When the aqueous conversion of [Sn(C3H2O4)(OH)2(H2O)2] (octahedral, singlet, ligand bound by 2 carboxyl O) to [Sn(C3H3O4)(OH)3(H2O)2] (octahedral, singlet, ligand bound by 1 carboxyl O, protonated at carboxyl O) (balanced by liquid water; ligand, in any protonation state: malonate) is calculated with ωB97M-V/SMD//B3LYP-D4 with 12 explicit outer waters and a learned potential's vibrations (remark: not checked against measurements; unsure by about 10 kJ/mol), the standard Gibbs energy change at 25 °C is 12.0 kJ/mol.